At the r2SCAN+U level, a neutral vacancy on the manganese sublattice in monoclinic H2MnO7P2 (space group C2/c) (manganese chemical potential at its upper limit) shows a defect formation enthalpy ΔH_f of 6.69 eV.
According to r2SCAN+rVV10, a neutral Se vacancy in Cu2HgSnTe2Se2 (space group C2) (Se-rich) has a defect formation enthalpy ΔH_f of 1.72 eV.
At the r²SCAN level, a neutral N vacancy in Mn6N5 (space group C2/m) (N-rich) shows a defect formation enthalpy ΔH_f of 0.79 eV.
At the r2SCAN+rVV10 level, a neutral Te vacancy in Cu2ZnGeTe4 (space group I-42m) (Te-rich) shows a defect formation enthalpy ΔH_f of 2.12 eV.
According to r²SCAN, a neutral vacancy on the copper sublattice in stannite-type Cu2SiTe4Zn (copper chemical potential at its upper limit) has a defect formation enthalpy ΔH_f of 0.10 eV.
At the r2SCAN+rVV10 level, a neutral vacancy on the sulfur sublattice in bismuthinite (Bi2S3) (space group Pnma) (sulfur chemical potential at its upper limit) shows a defect formation enthalpy ΔH_f of 1.89 eV.
According to r²SCAN, a neutral vacancy on the copper sublattice in monoclinic CuPtTe4 (space group P2/m) (copper chemical potential at its upper limit) has a defect formation enthalpy ΔH_f of 0.68 eV.
According to r2SCAN+rVV10, a neutral vacancy on the aluminum sublattice in tetragonal AlGaSb2 (space group P-4m2) (aluminum chemical potential at its upper limit) has a defect formation enthalpy ΔH_f of 2.75 eV.
According to r²SCAN, a neutral Mg vacancy in Mg5Au2Cd4 (space group Pbam) (Mg-rich) has a defect formation enthalpy ΔH_f of 0.78 eV.
At the r2SCAN+rVV10 level, a neutral La vacancy in LaPdBi2 (space group P4/nmm) (La-rich) shows a defect formation enthalpy ΔH_f of 3.90 eV.
According to r2SCAN+U, a neutral vacancy on the oxygen sublattice in trigonal Ag2BaMnO8V2 (space group P-3) (oxygen chemical potential at its upper limit) has a defect formation enthalpy ΔH_f of 4.32 eV.
According to r²SCAN, a neutral O vacancy in tetragonal CaTiO3 (space group I4/mcm) (O-rich) has a defect formation enthalpy ΔH_f of 5.33 eV.